trigonal AlGa₄InN₆ in P3, #143, -1.5% uniaxial strain along [0001], other dimensions held
functional: DFT-PBEsol
calculated minimum direct energy gap: 1.835 eV

V5W3Pd4 in Imm2
functional: hybrid DFT (HSE06)
calculated electronic band gap: 0.00 eV

tetragonal XeF₂ in I4/mmm, #139
functional: PET-MAD-S 1.6+D3(BJ) (machine-learned potential)
cell volume per atom: 20.4 Å3/atom

CrB-type ScSi, at 8 GPa
functional: DFT-PBEsol
calculated electronic band gap: 0.00 eV
measured: ScSi (Cmcm) at ambient pressure: band gap 0 eV (metallic, no gap)